DFT results

## ThV2O7 (P63/mmc)
PBEsol, on the structure from r2SCAN+U results
clamped-ion dielectric permittivity within GGA-PBEsol: 3.33

## CoPS (Pca21)
PBEsol, on the structure from r2SCAN+rVV10 results
clamped-ion dielectric permittivity within GGA-PBEsol: 20.43

## HgCr$_2$O$_7$ (#167)
PBEsol, on the structure from r2SCAN+U results
clamped-ion dielectric permittivity within GGA-PBEsol: 4.1